Simulation summary

Crystal  Space group  Functional  Result
HfZr$_2$N$_3$  P$\bar{3}$m1  r2SCAN  a-axis plasma energy 8.3 eV; Drude plasma energy ħω_p in the c direction 7.9 eV
ZrTi$_3$Sb$_2$P$_2$  P3m1  PBEsol+SOC  a-axis plasma energy 2.2 eV; Drude plasma energy ħω_p in the c direction 1.8 eV
ScAu$_3$  Pmmn  PBEsol+SOC  plasma frequency ω$_p$ 4.2 eV; Fermi-surface rms of the electron group velocity 0.55 ×10⁶ m/s; logarithmic average phonon frequency ω$_{log}$ 10 meV; λ-weighted rms phonon frequency √⟨ω²⟩ 14 meV; product λ⟨ω²⟩ of electron-phonon coupling strength and mean-square phonon energy 58 meV²; phonon energy ħω where cumulative λ(ω) reaches λ/2 9.4 meV
Sc$_5$Ru$_4$Pd  P4/mmm  r2SCAN  plasma frequency ω$_p$ 5.5 eV; Fermi-surface rms of the electron group velocity 0.60 ×10⁶ m/s; total DOS at the Fermi level (both spins) 0.54 per eV per atom; electron–phonon coupling constant λ 0.23; transport electron-phonon coupling constant 0.22; phonon energy ħω where cumulative λ$_{tr}$(ω) reaches λ$_{tr}$/2 18 meV
MgCuSn  F$\bar{4}$3m  PBEsol+SOC  plasma frequency ω$_p$ 6.9 eV; Fermi-surface rms of the electron group velocity 1.02 ×10⁶ m/s; total DOS at the Fermi level (both spins) 0.34 per eV per atom; electron–phonon coupling constant λ 0.26; transport electron-phonon coupling constant 0.24; phonon energy ħω where cumulative λ$_{tr}$(ω) reaches λ$_{tr}$/2 17 meV
Hf$_5$Si$_3$  P6$_3$/mcm  PBEsol+SOC  plasma frequency ω$_p$ 2.8 eV; Fermi-surface rms of the electron group velocity 0.38 ×10⁶ m/s; total DOS at the Fermi level (both spins) 0.39 per eV per atom; electron–phonon coupling constant λ 0.27; transport electron-phonon coupling constant 0.28; phonon energy ħω where cumulative λ$_{tr}$(ω) reaches λ$_{tr}$/2 14 meV
BaSrPd2In4  Amm2  r2SCAN  plasma frequency ω$_p$ 3.9 eV; Fermi-surface rms of the electron group velocity 0.63 ×10⁶ m/s; logarithmic average phonon frequency ω$_{log}$ 8.7 meV; λ-weighted rms phonon frequency √⟨ω²⟩ 10 meV; product λ⟨ω²⟩ of electron-phonon coupling strength and mean-square phonon energy 38 meV²; phonon energy ħω where cumulative λ(ω) reaches λ/2 9.2 meV
CaLaCuSi$_3$  Fmmm  r2SCAN  a-axis plasma energy 3.2 eV; ħω_p,b 2.3 eV; Drude plasma energy ħω_p in the c direction 3.8 eV
ordered ScSe$_{0.25}$S$_{0.75}$  Cmmm  r2SCAN  plasma frequency ω$_p$ 4.0 eV; Fermi-surface rms of the electron group velocity 0.50 ×10⁶ m/s; logarithmic average phonon frequency ω$_{log}$ 19 meV; λ-weighted rms phonon frequency √⟨ω²⟩ 22 meV; product λ⟨ω²⟩ of electron-phonon coupling strength and mean-square phonon energy 250 meV²; phonon energy ħω where cumulative λ(ω) reaches λ/2 18 meV
ordered Hf$_{0.5}$Ti$_{0.5}$N  I4$_1$/amd  r2SCAN  a-axis plasma energy 7.8 eV; Drude plasma energy ħω_p in the c direction 6.2 eV
BaPtP  P2$_1$3  r2SCAN  plasma frequency ω$_p$ 1.7 eV; Fermi-surface rms of the electron group velocity 0.30 ×10⁶ m/s; logarithmic average phonon frequency ω$_{log}$ 16 meV; λ-weighted rms phonon frequency √⟨ω²⟩ 22 meV; product λ⟨ω²⟩ of electron-phonon coupling strength and mean-square phonon energy 150 meV²; phonon energy ħω where cumulative λ(ω) reaches λ/2 14 meV
Y$_2$RuPd  P4/mmm  r2SCAN  plasma frequency ω$_p$ 3.7 eV; Fermi-surface rms of the electron group velocity 0.53 ×10⁶ m/s; total DOS at the Fermi level (both spins) 0.38 per eV per atom; electron–phonon coupling constant λ 0.14; transport electron-phonon coupling constant 0.14; phonon energy ħω where cumulative λ$_{tr}$(ω) reaches λ$_{tr}$/2 15 meV
Ca$_4$PtZn$_3$  Pmm2  r2SCAN  a-axis plasma energy 3.9 eV; ħω_p,b 4.9 eV; Drude plasma energy ħω_p in the c direction 2.8 eV
Zr$_6$PtSb$_2$  P$\bar{6}$2m  r2SCAN  plasma frequency ω$_p$ 3.2 eV; Fermi-surface rms of the electron group velocity 0.36 ×10⁶ m/s; total DOS at the Fermi level (both spins) 0.67 per eV per atom; electron–phonon coupling constant λ 0.41; transport electron-phonon coupling constant 0.44; phonon energy ħω where cumulative λ$_{tr}$(ω) reaches λ$_{tr}$/2 16 meV
RhAuZn$_2$  P4/mmm  PBEsol+SOC  plasma frequency ω$_p$ 4.5 eV; Fermi-surface rms of the electron group velocity 0.77 ×10⁶ m/s; logarithmic average phonon frequency ω$_{log}$ 13 meV; λ-weighted rms phonon frequency √⟨ω²⟩ 15 meV; product λ⟨ω²⟩ of electron-phonon coupling strength and mean-square phonon energy 35 meV²; phonon energy ħω where cumulative λ(ω) reaches λ/2 13 meV
Rh3Te8  R-3  r2SCAN  plasma frequency ω$_p$ 2.4 eV; Fermi-surface rms of the electron group velocity 0.42 ×10⁶ m/s; total DOS at the Fermi level (both spins) 0.31 per eV per atom; electron–phonon coupling constant λ 0.35; transport electron-phonon coupling constant 0.36; phonon energy ħω where cumulative λ$_{tr}$(ω) reaches λ$_{tr}$/2 13 meV
Y$_3$Au$_2$  P4/mbm  PBEsol+SOC  plasma frequency ω$_p$ 1.6 eV; Fermi-surface rms of the electron group velocity 0.17 ×10⁶ m/s; total DOS at the Fermi level (both spins) 0.83 per eV per atom; electron–phonon coupling constant λ 0.44; transport electron-phonon coupling constant 0.46; phonon energy ħω where cumulative λ$_{tr}$(ω) reaches λ$_{tr}$/2 9.1 meV
NdCuSb$_2$  P4/nmm  r2SCAN  plasma frequency ω$_p$ 5.0 eV; Fermi-surface rms of the electron group velocity 0.85 ×10⁶ m/s; total DOS at the Fermi level (both spins) 0.32 per eV per atom; electron–phonon coupling constant λ 0.43; transport electron-phonon coupling constant 0.51; phonon energy ħω where cumulative λ$_{tr}$(ω) reaches λ$_{tr}$/2 13 meV
half-Heusler MgNiBi  -  PBEsol+SOC  plasma frequency ω$_p$ 5.0 eV; Fermi-surface rms of the electron group velocity 0.63 ×10⁶ m/s; total DOS at the Fermi level (both spins) 0.47 per eV per atom; electron–phonon coupling constant λ 0.27; transport electron-phonon coupling constant 0.26; phonon energy ħω where cumulative λ$_{tr}$(ω) reaches λ$_{tr}$/2 17 meV
InTi$_4$N$_3$  P6$_3$/mmc  r2SCAN  a-axis plasma energy 1.6 eV; Drude plasma energy ħω_p in the c direction 1.9 eV
SrCaNi2In4  Amm2  r2SCAN  plasma frequency ω$_p$ 4.2 eV; Fermi-surface rms of the electron group velocity 0.58 ×10⁶ m/s; total DOS at the Fermi level (both spins) 0.44 per eV per atom; electron–phonon coupling constant λ 0.29; transport electron-phonon coupling constant 0.29; phonon energy ħω where cumulative λ$_{tr}$(ω) reaches λ$_{tr}$/2 12 meV
Ni4DyB  P6/mmm  r2SCAN  plasma frequency ω$_p$ 3.7 eV; Fermi-surface rms of the electron group velocity 0.42 ×10⁶ m/s; total DOS at the Fermi level (both spins) 0.36 per eV per atom; electron–phonon coupling constant λ 0.23; transport electron-phonon coupling constant 0.23; phonon energy ħω where cumulative λ$_{tr}$(ω) reaches λ$_{tr}$/2 16 meV
YNiAl3  Pnma  r2SCAN  plasma frequency ω$_p$ 3.6 eV; Fermi-surface rms of the electron group velocity 0.50 ×10⁶ m/s; total DOS at the Fermi level (both spins) 0.36 per eV per atom; electron–phonon coupling constant λ 0.26; transport electron-phonon coupling constant 0.27; phonon energy ħω where cumulative λ$_{tr}$(ω) reaches λ$_{tr}$/2 22 meV
Y$_3$NiPt$_2$Zn$_3$  P$\bar{6}$2m  r2SCAN  plasma frequency ω$_p$ 4.0 eV; Fermi-surface rms of the electron group velocity 0.40 ×10⁶ m/s; logarithmic average phonon frequency ω$_{log}$ 12 meV; λ-weighted rms phonon frequency √⟨ω²⟩ 14 meV; product λ⟨ω²⟩ of electron-phonon coupling strength and mean-square phonon energy 110 meV²; phonon energy ħω where cumulative λ(ω) reaches λ/2 12 meV
SmMgPd  P-62m  r2SCAN  plasma frequency ω$_p$ 3.3 eV; Fermi-surface rms of the electron group velocity 0.34 ×10⁶ m/s; logarithmic average phonon frequency ω$_{log}$ 9.5 meV; λ-weighted rms phonon frequency √⟨ω²⟩ 12 meV; product λ⟨ω²⟩ of electron-phonon coupling strength and mean-square phonon energy 85 meV²; phonon energy ħω where cumulative λ(ω) reaches λ/2 9.8 meV
Sc$_3$GeSe$_2$  Immm  r2SCAN  plasma frequency ω$_p$ 3.9 eV; Fermi-surface rms of the electron group velocity 0.63 ×10⁶ m/s; total DOS at the Fermi level (both spins) 0.31 per eV per atom; electron–phonon coupling constant λ 0.22; transport electron-phonon coupling constant 0.28; phonon energy ħω where cumulative λ$_{tr}$(ω) reaches λ$_{tr}$/2 24 meV
La$_3$Te$_4$  I$\bar{4}$3d  PBEsol+SOC  plasma frequency ω$_p$ 2.1 eV; Fermi-surface rms of the electron group velocity 0.23 ×10⁶ m/s; total DOS at the Fermi level (both spins) 0.95 per eV per atom; electron–phonon coupling constant λ 0.65; transport electron-phonon coupling constant 0.65; phonon energy ħω where cumulative λ$_{tr}$(ω) reaches λ$_{tr}$/2 10 meV
MnPtSb  F$\bar{4}$3m  PBEsol  plasma frequency of the majority-spin carriers 4.8 eV; majority-spin density of states at the Fermi level 0.25 per eV per atom; majority-spin electron–phonon coupling constant λ 0.31; electron–phonon transport coupling constant λ$_{tr}$ for majority-spin carriers 0.31
Fe$_{15}$Ir  Pm$\bar{3}$m  PBEsol  plasma frequency of the majority-spin carriers 3.0 eV; majority-spin density of states at the Fermi level 0.65 per eV per atom; majority-spin electron–phonon coupling constant λ 0.27; electron–phonon transport coupling constant λ$_{tr}$ for majority-spin carriers 0.29; plasma frequency of the minority-spin carriers 3.3 eV; Fermi-level DOS of minority-spin electrons 0.25 per eV per atom
Nb$_4$GaC$_3$  P6$_3$/mmc  r2SCAN  a-axis plasma energy 3.8 eV; Drude plasma energy ħω_p in the c direction 2.7 eV
Ti2Ir3In2  R-3m  r2SCAN  plasma frequency ω$_p$ 3.7 eV; Fermi-surface rms of the electron group velocity 0.48 ×10⁶ m/s; logarithmic average phonon frequency ω$_{log}$ 14 meV; λ-weighted rms phonon frequency √⟨ω²⟩ 19 meV; product λ⟨ω²⟩ of electron-phonon coupling strength and mean-square phonon energy 93 meV²; phonon energy ħω where cumulative λ(ω) reaches λ/2 14 meV
ScPdPt2  P4/mmm  PBEsol+SOC  a-axis plasma energy 4.3 eV; Drude plasma energy ħω_p in the c direction 4.1 eV